DFT results

compound & space group & case & functional & remark & defect relaxation volume in charge state -3 at EF = E_VBM [Å^3] & relaxation volume at charge -3, Fermi level at the bottom of the conduction band [Å^3] \\
\hline
ordered Hf₀.₅Zr₀.₅O₂ & Pc & tungsten–vacancy complex (WHf–VHf), ordered alloy, lowest-energy configuration for each charge state & HSE06 & energies and stresses disagree on it; not checked against measurements & 5.7 & 0.5 \\